We ran RPBE-D3//r2SCAN+rVV10 on EtOH adsorbed on fluorinated rutile TiO2(110), with 5.2 terminal F and 5.2 bridging F per nm² (coverage 0.87 per nm², intact) (remark: not checked against measurements; depends on the slab's thickness; the surface is metastable, as it has a lower form) and found that its adsorption energy (negative if bound) is -0.34 eV.
We ran collision-limit rate theory on PW6B95-D3(BJ)//ωB97X-D3(BJ) on the gas-phase ligand exchange ScBr3 + AlH(CH3)2 → ScHBr2 + Al(CH3)2Br (remark: not checked against measurements; no saddle was found, and the real rate may be far lower; the pair may be trapped as a complex) and found that its log10 of an upper bound on the rate constant in cm³ molecule⁻¹ s⁻¹ (100 °C, high-pressure limit) is -16.1, its log10 of an upper bound on the rate constant in cm³ molecule⁻¹ s⁻¹ (200 °C, high-pressure limit) is -14.5, its log10 of an upper bound on the rate constant in cm³ molecule⁻¹ s⁻¹ (300 °C, high-pressure limit) is -13.4 and its log10 of an upper bound on the rate constant in cm³ molecule⁻¹ s⁻¹ (400 °C, high-pressure limit) is -12.6.
We ran r²SCAN on tetragonal Mo₅Si₃ [I4/mcm] and found that its lattice constant a is 9.641 Å and its lattice constant c is 4.894 Å. When it is measured, a = 9.62, c = 4.9 Å (pure, not carbon-stabilised).
When polar orthorhombic (Pca21) HfO2 with Mg on 3.12% of the cation sites and compensating vacancies on 1.56% of the O sites (clamped to the polar phase's (001) plane at -2% biaxial strain, in its own lowest orientation, one quasi-random Hf31MgO63 cell) is calculated with PBEsol (remark: not checked against measurements), the shortest edge of the pseudocubic cell is 4.915 Å, the middle edge of the pseudocubic cell is 5.116 Å and the longest edge of the pseudocubic cell is 5.243 Å.
We ran scalar-relativistic Hartree-Fock on a two-atom system of uncharged O and Y in free space (lowest electronic state found, relative to the separated-atom limit) (remark: not checked against measurements) and found that its interaction energy (0.45 Å apart) is 888.1 eV, its interaction energy (0.5 Å apart) is 662.5 eV, its interaction energy (0.6 Å apart) is 385.1 eV, its interaction energy (0.7 Å apart) is 224.2 eV, its interaction energy (0.8 Å apart) is 128.6 eV and its interaction energy (0.9 Å apart) is 72.92 eV.
When the elementary step SiBrI₂* → SiI₂* + Br* over the silicon-terminated (021) facet of C49-phase TiSi₂ (axis convention a < c < b) is calculated with RPBE//rev-vdW-DF2 (remark: the surface itself rearranges; an adsorbate has partly split; the barrier may be far too high, as the path may not begin at the reactant's lowest pose; an earlier saddle may be higher), the activation barrier from the adsorbed reactant is 0.23 eV.
When the reaction cyclo[CH2CH2CH2CH2CH]* → cyclo[CH2CH2CH2CHCH]* + H* on Si-terminated ZrSi2(021) (axes c < a < b) is calculated with r2SCAN+rVV10//rev-vdW-DF2 (remark: the same calculation in rev-vdW-DF2 missed its lab check), the activation barrier from the adsorbed reactant is 1.53 eV.
When the surface reaction SiHF₃* → SiF₃* + H* on the Ni-terminated δ-Ni₂Si(100) surface (axes b < a < c) is calculated with r2SCAN+rVV10//rev-vdW-DF2 (remark: not checked against measurements), the reaction energy (each species adsorbed separately) is -0.01 eV.
When the reaction HfCl4 → HfCl3* + Cl* at a full inhibitor layer of benzotriazole (bound by benzotriazole → C6H5N3*; 2.0 per nm²), less one molecule per cell, on pristine W(110) (1.48 nm² supercell, gas pressure 10 Pa) is calculated with transition-state theory on r2SCAN+rVV10 (remark: not checked against measurements; the product can fall back, so it assumes a further step that takes 1 s; with estimated vibrations), the log10 of the net rate per site in s⁻¹, ignoring competing reactions (150 °C) is -4.8, the log10 of the net rate per site in s⁻¹, ignoring competing reactions (250 °C) is -3.8 and the log10 of the net rate per site in s⁻¹, ignoring competing reactions (350 °C) is -3.1.
We ran PBEsol on HSE06 geometries on a vacancy of N in wurtzite GaN [P63mc] (charge +2, spin 1/2, about C3v symmetry, nucleus: N with 4 Ga at 1.88 to 2.00 Å, 3.3 Å from the atom with the most spin, mean of 3 alike) (remark: this charge is never the stable one) and found that its isotropic ¹⁴N hyperfine coupling a is 3.22 MHz, its axial ¹⁴N hyperfine coupling b (A∥ = a + 2b) is 1.05 MHz, its quadrupole coupling eQVzz/h of ¹⁴N is 0.60 MHz and its net spin on the atom (in its Voronoi cell) is 0.021 electrons.
When the gas-phase ion-pair formation e⁻ + Zr(CH2Ph)Cl3 → ZrCl3⁻ + CH2Ph⁺ + e⁻ is calculated with PBE0-D3(BJ)//ωB97X-D3(BJ) (remark: not checked against measurements; a ground state's spin is unsure), the thermochemical threshold energy at 0 K is 8.62 eV.
We ran r²SCAN on an O atom (bonded to 1 In, 1 Ga and 1 Zn; 3.26 Å from the defect) at interstitial H (charge +1; as a hydroxyl; nearest metals Ga at 2.5 Å, In at 2.7 Å, In at 3.0 Å, In at 3.3 Å and Zn at 3.5 Å) in amorphous InGaZnO_x (In/Ga/Zn molar ratio 2/1/1) (remark: not checked against measurements; a learned potential made the glass; without the cell's charged background, about 0.2 eV higher per unit of positive charge; with the core hole its sign may differ) and found that its initial-state O 1s binding-energy shift (relative to its element's mean in the defect-free film) is -0.22 eV and its initial-state O 1s binding-energy shift (relative to the same atom without the defect) is 0.26 eV.
We ran ωB97X-D3(BJ) on gaseous MgMe(NH2)⁺ (doublet, cation of: amido(methyl)magnesium) and found that its Hirshfeld charge on the Mg atom is 0.85 e, its Hirshfeld charge on the methyl ligand is -0.18 e, its Hirshfeld charge on the amido ligand is 0.33 e, its Hirshfeld spin population on the Mg atom is 0.04, its Hirshfeld spin population on the methyl ligand is 0.00 and its Hirshfeld spin population on the amido ligand is 0.97.
When gaseous CoI3⁺ (quartet, rearranged, cation of: cobalt triiodide) is calculated with ωB97X-D3(BJ), the shortest Co-I distance is 2.344 Å.
When the reaction TaCp(CO)2* → Ta(CO)2* + (Cp)* on Al-terminated Al3Ta(110) is calculated with harmonic transition-state theory on RPBE//rev-vdW-DF2 (remark: a much lower path may exist; DFT didn't follow the whole path), the log10 of the forward rate constant in s⁻¹ (200 °C) is -2.2, the log10 of the forward rate constant in s⁻¹ (300 °C) is 0.8, the log10 of the forward rate constant in s⁻¹ (400 °C) is 2.9 and the log10 of the backward rate constant in s⁻¹ (300 °C, per site at unit coverages) is 5.9.
We ran LAK + Boltzmann transport with a constant mean free path on α-La (after r2SCAN structural relaxation) (remark: the same calculation in r2SCAN missed its lab check; the structure isn't fully relaxed; the lattice has imaginary phonons at 295 K in one or more functionals) and found that its apparent carrier density from the size of the mean Hall coefficient at 295 K is 2.39 ×10²² cm⁻³ and its Hall mobility at 295 K per nm of mean free path is 2.03 cm²/(V s).
We ran r2SCAN-D4//ωB97X-D3(BJ) on the gas-phase dissociation SiF3(OiPr) → SiF3 + OiPr (remark: not checked against measurements) and found that its bond dissociation energy at 0 K is 5.15 eV.
We ran HSE06 ΔSCF on r2SCAN+rVV10 geometries on a surface O atom (bonded to 2 Hf; 0.4 Å below the surface's top heavy atom; one of 2 alike) of bare amorphous HfO2 (remark: its lab check passed, but had no case like this; one small patch, and a learned potential made the glass) and found that its core-level O 1s binding energy (from the vacuum level, calibrated to one measured line) is 535.38 eV and its core-level O 1s binding-energy shift (relative to the substrate's own line) is -0.24 eV.
We ran r2SCAN+rVV10 on a neutral Al atom on Si's site in clean Si(001)-(2×1) with its surface layer replaced by Sb (2.36 nm² simulation cell) (remark: this method missed its lab check) and found that its segregation energy from the ninth atomic layer to the second atomic layer (negative if favourable) is -0.48 eV, its segregation energy from the ninth atomic layer to the third atomic layer (between the dimer rows) (negative if favourable) is -0.33 eV, its segregation energy from the ninth atomic layer to the fourth atomic layer (between the dimer rows) (negative if favourable) is -0.19 eV, its segregation energy from the ninth atomic layer to the fourth atomic layer (under a dimer row) (negative if favourable) is 0.11 eV and its segregation energy from the ninth atomic layer to the sixth atomic layer (negative if favourable) is -0.02 eV.
When an O atom (bonded to 1 In and 2 Ga; 2.60 Å from the defect) at interstitial H (charge +1; as a hydroxyl; nearest metals Ga at 2.4 Å, Ga at 2.5 Å, In at 2.6 Å, In at 2.9 Å and In at 3.1 Å) in In-Ga-O in the amorphous phase (In:Ga at. ratio 1:2) is calculated with HSE06 on r2SCAN geometries (remark: such values missed their lab check; a learned potential made the glass), the quadrupole coupling C_Q of ¹⁷O is 6.36 MHz.
We ran optB88-vdW//rev-vdW-DF2 on the reaction TiCpCl3* → TiCpCl2* + Cl* on Si-terminated TiSi(210) (axes b < c < a) (remark: this method puts whole depositions too far uphill) and found that its reaction energy (each species adsorbed separately) is -0.45 eV.
When a Rh-for-Zr substitution in m-ZrO₂ (total magnetic moment 0 μB for q = -1 and 1 μB for q = -2) is calculated with HSE06 (remark: one charge is never the lowest (negative U)), the mass-weighted displacement ΔQ between the charge states (-1/-2) is 2.55 amu^½ Å and the largest displacement of an atom between the charge states (-1/-2) is 0.31 Å.
When a Zn atom (bonded to 4 O; to 5 O without the defect; 2.18 Å from the defect) at an O vacancy holding one H (charge -1; as H on metal; the missing O was bonded to 1 In, 1 Ga and 2 Zn; nearest metals In at 1.7 Å, In at 2.1 Å, Zn at 2.2 Å, Ga at 2.7 Å and Zn at 3.2 Å) in amorphous InGaZnO_x (In/Ga/Zn molar ratio 1/1/2) is calculated with LAK on r2SCAN geometries (remark: such values missed their lab check; a learned potential made the glass; metals trap two of the electrons, and in HSE06 such forms are almost never as stable as charge +1; includes a lasting rearrangement of the glass), the quadrupole coupling C_Q of ⁶⁷Zn is 43.6 MHz.
We ran r2SCAN+rVV10 on rutile TiO2 with 2 Al for Ti and 1 O vacancy in 16 formula units (lowest arrangement found, stress-free, space group Fmm2, the ideal rutile cell's axes a ≤ b) (remark: not checked against measurements) and found that its lattice constant a is 4.568 Å, its lattice constant b is 4.568 Å, its lattice constant c is 2.941 Å, its volume per formula unit is 30.68 Å³ and its largest deviation of a cell angle from 90° is 1.1 degrees.
When thermal ALD of NbSi2 on Si-terminated NbSi2(10-12) from Nb(CH3O)5, then SiH3CH3 (doses: 10 Pa for 2 s then 100 Pa for 10 s, with 5 s purges) is calculated with a mean-field microkinetic model on optB88-vdW//rev-vdW-DF2 (worse than guessing on published processes) (remark: this model missed its lab check; growth from the precursor alone may be false; the model has no sink for the precursor's carbon, so any that stays limits growth; saturation is unsure, as dense layers rebuild the surface; no growth of NbSi2, with solid SiC favoured; that may be false, as this functional puts deposition too far uphill; not yet steady), the net Nb growth per cycle (400 °C) is 0.040 atoms/nm² and the net Si growth per cycle (400 °C) is 0.080 atoms/nm².
We ran collision-limit rate theory on ωB97M-V//ωB97X-D3(BJ) on the gas-phase ligand exchange CoCp2 + AlCl3 → CoCpCl + AlCpCl2 (remark: not checked against measurements; no saddle was found, and the real rate may be far lower; needs a change of spin, so may be far slower) and found that its log10 of an upper bound on the rate constant in cm³ molecule⁻¹ s⁻¹ (100 °C, quartet path, high-pressure limit) is -13.7, its log10 of an upper bound on the rate constant in cm³ molecule⁻¹ s⁻¹ (200 °C, quartet path, high-pressure limit) is -12.3, its log10 of an upper bound on the rate constant in cm³ molecule⁻¹ s⁻¹ (300 °C, quartet path, high-pressure limit) is -11.5 and its log10 of an upper bound on the rate constant in cm³ molecule⁻¹ s⁻¹ (400 °C, quartet path, high-pressure limit) is -10.9.
When SiMe4 adsorbed on TiN(111), with a full layer of NH in the places of the next N (undissociated, 1.08 molecules/nm²) is calculated with rev-vdW-DF2 (remark: not checked against measurements; an idealized termination), the adsorption energy (negative if bound) is -0.40 eV.
When an O vacancy near the interface of SiO2 on Si3N4 (4.1 Å into the amorphous SiO2 from interface 2, at a site bonded to 2 Si) is calculated with HSE06 (remark: one site in one model; includes a wider rearrangement of the stack; not converged with the cell's size; this method missed its lab check), the effective correlation energy U (charge -1) is 0.31 eV.
We ran ωB97M-V//ωB97X-D3(BJ) on the reactant complex of the gas-phase reaction Hf(N(CH3)2)3Cp + SiH3OH → Hf(N(CH3)2)2(OSiH3)Cp + HN(CH3)2 (singlet; second reactant: a molecular model of a lone silanol, in its smallest model; surface modeled: silica) (remark: not checked against measurements) and found that its enthalpy at 298 K relative to the separated reactants is -59.4 kJ/mol.
We ran transition-state theory on RPBE//r2SCAN+rVV10 on the reaction O-GaMe2* + NH2 → O-GaMe(CH2)* + NH3 (hydrogen abstraction by a radical; following O-H* + GaMe3 → O-GaMe2* + CH4; the grafted Ga is bonded to one O and one OH of the surface) on (101) surface of α-cristobalite SiO₂ with 4.9 Q³ silanols per nm² (computational cell spanning 1.63 nm^2) (remark: not checked against measurements; a lower path may exist; depends by tenths of an eV on whether the radical is hydrogen-bonded; depends on whether the radical takes a hydrogen bond) and found that its log10 of the rate of crossing the barrier in s⁻¹ (from the gas at 1 Torr, per free site, 100 °C) is -0.9, its log10 of the rate of crossing the barrier in s⁻¹ (from the gas at 1 Torr, per free site, 200 °C) is -0.1, its log10 of the rate of crossing the barrier in s⁻¹ (from the gas at 1 Torr, per free site, 300 °C) is 0.4, its log10 of the rate of crossing the barrier in s⁻¹ (from the gas at 1 Torr, per free site, 400 °C) is 0.8, its log10 of the rate constant of crossing the barrier in s⁻¹ (from the adsorbed state, 100 °C) is 6.5 and its log10 of the rate constant of crossing the barrier in s⁻¹ (from the adsorbed state, 200 °C) is 7.7.
We ran G0W0 from r2SCAN + r2SCAN relaxation energies on a C-for-Dy substitution in cubic Dy₂O₃ (24d site, 6-fold O coordination, mean distance 2.28 Å) (remark: a charge may not be stable; the host's gap may be too narrow; not converged with the cell's size; not checked against measurements; 4f levels left out) and found that its transition level above valence band (-2/-3) is 5.29 eV.
When rock-salt BiLu (after r2SCAN structural relaxation) is calculated with HSE06 + Boltzmann transport with a constant relaxation time (remark: the same calculation in r2SCAN missed its lab check on Hall coefficients for a constant mean free path; without dispersion, so weakly bound layers or chains may lie too far apart; the mean Hall coefficient's sign depends on the scattering that is assumed), the ordinary weak-field Hall coefficient at 295 K (negative if electron-like) is 23.7 ×10⁻¹⁰ m³/C.